{"formula": "MgCu2SiS4", "sg": "I-42m", "xc": "DFT-LDA", "reciprocal of the direction-averaged inverse hole effective mass [m_e]": 0.623}